OFR2 gives cubic Fe1 V2 W1 in Fm3̄m a DOS near E_F (about ±0.2 eV) of 0.489 states/eV per atom. DFT-LDA gives tetragonal Al4 Ni1 Rh1 Ru2 in P4mm a DOS near E_F (about ±0.2 eV) of 0.481 states/eV per atom.